At the r2SCAN+U shifted to the HSE06 gap level, vanadium dioxide (VO$_{2}$) in P-1, No. 2 shows a computed onset–gap separation (E$_{onset}$ − E$_{gap}$) of 0.08 eV, a direct absorption onset at α = 10 μm⁻¹ of 2.74 eV, a direct absorption coefficient at 589 nm of 0.00 per μm and a η$_{max}$ of an ideal 0.5 μm thick solar cell (direct transitions only) of 12.3 %.
At the r2SCAN level, Zr$_{3}$Pt$_{5}$ in P4/mmm, No. 123 shows a minimum Zr–Pt interatomic distance of 2.75 Å and a Pt–Pt nearest-neighbor distance of 2.81 Å.
At the r2SCAN+U level, CaLa$_{3}$Mn$_{4}$O$_{10}$ in Pc, No. 7 shows an EFG V$_{zz}$ (Ca) of 2.28 ×10²¹ V/m², a quadrupole asymmetry parameter for calcium of 0.44, a Ca quadrupolar coupling constant C$_{Q}$ (absolute value) of 2.25 MHz and a highest Ca NQR frequency of 0.473 MHz.
According to r2SCAN+rVV10, Cs2CdZnP2 in Ibam has an EFG V$_{zz}$ (Cs) of 1.20 ×10²¹ V/m², a quadrupole asymmetry parameter for cesium of 0.26, a Cs quadrupolar coupling constant C$_{Q}$ (absolute value) of 0.099 MHz, a highest Cs NQR frequency of 0.021 MHz, an EFG V$_{zz}$ (Cd) of 2.61 ×10²¹ V/m² and a quadrupole asymmetry parameter for cadmium of 0.61.
At the r2SCAN level, Y6C2NTe3 in C2/m shows a σ$_{abs}$/V for a small spherical nanoparticle in water at λ = 400–700 nm of 10 μm²/μm³ and a σ$_{abs}$/V for a small spherical nanoparticle in water at λ = 700–1350 nm of 2.3 μm²/μm³.
According to r2SCAN+U, PbVF6 in P-1 has an avg. Bader charge (Pb) of 1.70 e, an avg. Bader charge (V) of 2.45 e and an avg. Bader charge (F) of -0.69 e.
According to r2SCAN, AcAgF$_{4}$ in P4/mmm, No. 123 has a heat of formation of -3.4 eV per atom.
At the r2SCAN level, CrPt$_{2}$Cu in I4/mmm, No. 139 shows a modulus of rigidity (G) of 92.8 GPa, an elastic modulus (E) of 242 GPa, a lateral contraction ratio ν of 0.31, a volumetric mass density of 15.1 g/cm3, a bulk modulus (K) of 207 GPa and a Ranganathan–Ostoja-Starzewski anisotropy index of 0.58.